Simulation summary

Formula & Space group & System & Method & Remark & Result \\
\hline
KH2I & #59 & - & PBEsol+D3(BJ) & - & calculated E_g (direct) 4.292 eV \\
Sn2Pb3MgSe6 & #12 & pressure: 4 GPa & PBEsol & - & cell volume per atom 25 Å3/atom \\
Mo2CSi & #194 & - & revTPSS & doubtful: it includes the strain energy of another functional's geometry & enthalpy of formation -0.2 eV atom⁻¹ \\
MgSb2 & #33 & - & WC & - & cell volume per atom 36 Å3/atom \\
BiCa2K2As & #99 & +0.75% (001) biaxial strain & LDA & - & calculated bandgap 1.3 eV \\
B1-MoN & Fm-3m & - & PBEsol+DMFT & - & highest long-lived on-site d-electron moment in the paramagnetic (PM) phase 0.221 Bohr magnetons; maximum instantaneous local moment of a d shell 1.711 Bohr magnetons; QP mass enhancement 1.229 \\
ordered Y2In1.5Ga0.5Se & #6 & uniaxial [010] strain of +0.8% & HSE06 & - & calculated bandgap 0.0 eV \\
Au4V3Nb & #139 & - & PBEsol+SOC & doubtful: the run may have ended in a false, metastable or unconverged electronic or spin state & maximum local spin moment 0.006 Bohr magnetons \\